Computed values

r2SCAN+rVV10 run on lead nickelate (PbNiO3) [Pm-3m] finished: density of states within about 0.2 eV of the Fermi level = 0.613 states/eV per atom
PBEsol run on Fe3Ni2Pt [Cmmm], +2.4% [001]/[100] shear strain finished: density of states within about 0.2 eV of the Fermi level = 0.625 states/eV per atom, spin polarisation near the Fermi level = -39.42 %, largest spin moment on one atom = 2.696 μB, energy relative to the unstrained cell = 2.960 meV/atom, shear stress = 3.370 GPa
PBEsol run on Ni2Co3Cu3Al2 [Pm] finished: density of states within about 0.2 eV of the Fermi level = 1.164 states/eV per atom, spin polarisation near the Fermi level = -61.34 %, largest spin moment on one atom = 1.632 μB
r2SCAN run on F3InNb [Pm-3m] finished: density of states within about 0.2 eV of the Fermi level = 1.324 states/eV per atom
MS-PBEl run on Ag2AlCuSc4 [R-3m] finished: density of states within about 0.2 eV of the Fermi level = 0.700 states/eV per atom
r2SCAN run on CrMo8 [I4/mmm], +2% (001) biaxial strain, out-of-plane dimension fixed finished: density of states within about 0.2 eV of the Fermi level = 0.594 states/eV per atom, mean in-plane stress, positive in tension = 11.79 GPa
r2SCAN run on copper(II) selenide (CuSe) [I4/m], fixed AuSe cell finished: density of states within about 0.2 eV of the Fermi level = 0.456 states/eV per atom
r2SCAN+D3(BJ) run on HfTi2Te6 [P-31m], +2.4% biaxial strain in the (0001) plane, other dimensions held (remark: doubtful: the average over energy may be far from the value at the Fermi level itself, and can even change the other way) finished: density of states within about 0.2 eV of the Fermi level = 0.416 states/eV per atom
r2SCAN run on Ga2O2ScY5 [Amm2], +1.5% [010]/[100] shear strain finished: density of states within about 0.2 eV of the Fermi level = 0.689 states/eV per atom, energy relative to the unstrained cell = 0.795 meV/atom, shear stress = 0.831 GPa
optB88-vdW run on Hf2Si4TaTi [Pmmm] finished: density of states within about 0.2 eV of the Fermi level = 0.517 states/eV per atom
WC run on CMoNTi [P4/mmm] finished: density of states within about 0.2 eV of the Fermi level = 0.527 states/eV per atom, mean Fermi velocity = 5.951 10⁵ m/s
WC run on CNNbW [P3m1], under 6 GPa pressure finished: density of states within about 0.2 eV of the Fermi level = 0.446 states/eV per atom
r2SCAN run on InSe4Zr2 [P2/m] finished: density of states within about 0.2 eV of the Fermi level = 0.380 states/eV per atom
WC run on GeTi3 [Pm-3n] finished: density of states within about 0.2 eV of the Fermi level = 1.484 states/eV per atom
optB88-vdW run on A15 AuNb3, uniaxial strain ∥ [001]: -0.75% finished: density of states within about 0.2 eV of the Fermi level = 1.456 states/eV per atom
PBEsol run on AsBaY [I4/mmm] finished: density of states within about 0.2 eV of the Fermi level = 1.093 states/eV per atom
HSE06 run on CoH6K2Ni [P-3m1] (remark: doubtful: the run may have ended in a false, metastable or unconverged electronic or spin state) finished: density of states within about 0.2 eV of the Fermi level = 0.168 states/eV per atom, spin polarisation near the Fermi level = -100 %, largest spin moment on one atom = 1.101 μB
r2SCAN+rVV10+SOC run on CaPdGa2Ge [I4mm] finished: density of states within about 0.2 eV of the Fermi level = 0.284 states/eV per atom
r2SCAN run on Ag6LaSi2 [P4/mmm] finished: density of states within about 0.2 eV of the Fermi level = 0.388 states/eV per atom, elastic constant C11 = 138.8 GPa, elastic constant C12 = 65.86 GPa, elastic constant C13 = 88.13 GPa, elastic constant C44 = 45.32 GPa
HISS+SOC run on Ga5Pt2 [R-3m] finished: density of states within about 0.2 eV of the Fermi level = 0.293 states/eV per atom
rev-vdW-DF2 run on rhenium ditelluride (ReTe2) [P-3m1] finished: density of states within about 0.2 eV of the Fermi level = 0.678 states/eV per atom, mean Fermi velocity = 3.306 10⁵ m/s, spin polarisation near the Fermi level = 62.15 %, largest spin moment on one atom = 1.007 μB, energy relative to the trigonal prismatic (2H) structure = 106.2 meV/atom
HSE06+D3(BJ) run on Se4TaTe2Ti2 [P3m1] (remark: doubtful: the average over energy may be far from the value at the Fermi level itself, and can even change the other way) finished: density of states within about 0.2 eV of the Fermi level = 0.423 states/eV per atom
PBEsol+D3(BJ) run on ordered SnS1.5Te0.5 [P3m1], uniaxial strain ∥ [1-100]: -1.5% finished: density of states within about 0.2 eV of the Fermi level = 0.266 states/eV per atom
optB88-vdW run on Ag2MnPt [P4/mmm], under 2.5 GPa pressure finished: density of states within about 0.2 eV of the Fermi level = 0.480 states/eV per atom, mean Fermi velocity = 4.266 10⁵ m/s, spin polarisation near the Fermi level = -52.45 %, largest spin moment on one atom = 4.030 μB